## rhombohedral Sb in R-3m, (11-20) surface, 4.4 Å film
DFT (LDA) results
remark: doubtful: it includes the strain energy of another functional's geometry
surface energy γ: 0.41 J m⁻²

## Co1 Fe2 Mn1 in Imm2, no. 44, (010) surface, slab thickness = 6.0 Å
MEAM (force field) results
surface energy γ: 2.12 J m⁻²

## rock-salt ScC in Fm-3m, (001) surface, 18.5 Å film
PET-OMAD-S (machine-learned potential) results
surface energy γ: 1.38 J m⁻²

## Co1 Pd1 in Pmmn, no. 59, (100) surface, slab thickness = 4.0 Å
DFT-PBEsol results
surface energy γ: 2.18 J m⁻²

## Br1 Cl1 Cs2 in R-3m, no. 166, (11-20) surface, slab thickness = 5.0 Å
DFT-PBE results
remark: doubtful: it includes the strain energy of another functional's geometry
surface energy γ: 0.14 J m⁻²

## zirconium mononitride in P6₃/mmc, no. 194, (10-10) surface, slab thickness = 11.0 Å
WC results
remark: doubtful: it includes the strain energy of another functional's geometry
surface energy γ: 1.75 J m⁻²

## HfZrN2 in P4/mmm, (110) surface, 9.1 Å film
DFT-PBEsol results
remark: doubtful: it includes the strain energy of another functional's geometry
surface energy γ: 1.75 J m⁻²

## As1 Cu1 Ga1 Pt1 in P3m1, no. 156, (11-20) surface, slab thickness = 5.7 Å
MACE-MPA-0 (machine-learned potential) results
surface energy γ: 0.75 J m⁻²

## Ag2 Sr1 in Imma, no. 74, (110) surface, slab thickness = 8.2 Å
DFT-PBE results
surface energy γ: 0.69 J m⁻²

## hafnium zirconate in P2₁/m, no. 11, (010) surface, slab thickness = 7.1 Å
SevenNet-l3i5+D3(BJ) (machine-learned potential) results
surface energy γ: 1.31 J m⁻²

## GeTiO4 in P-421m, (100) surface, 4.6 Å film
DFT-PBE results
surface energy γ: 0.59 J m⁻²

## Ba1 Sb2 in C2/m, no. 12, (010) surface, slab thickness = 5.1 Å
DFT-PBE results
surface energy γ: 0.25 J m⁻²

## C1 Ge1 Si2 in P3m1, no. 156, (11-20) surface, slab thickness = 8.6 Å
DFT (LDA) results
surface energy γ: 0.41 J m⁻²

## β-lead difluoride, (111) surface, slab thickness = 10.2 Å
PET-OMat-S (machine-learned potential) results
surface energy γ: 0.22 J m⁻²

## Al2CTe in R3m, (11-20) surface, 12.7 Å film
PET-MAD-S 1.6 (machine-learned potential) results
surface energy γ: 0.40 J m⁻²

## Nb1 Si4 W1 in Cmmm, no. 65, (010) surface, slab thickness = 4.0 Å
DFT-PBE results
surface energy γ: 2.16 J m⁻²